First-principles data

## Ra3Si6O12N2 in P-3
DFT (r2SCAN) results
electric field gradient Vzz at Si: -3.47 ×10²¹ V/m²
EFG asymmetry (Si): 0.63
electric field gradient Vzz at N: -3.53 ×10²¹ V/m²
EFG asymmetry (N): 0.00
abs(CQ) for N: 1.74 MHz
max. NQR freq. (N): 1.31 MHz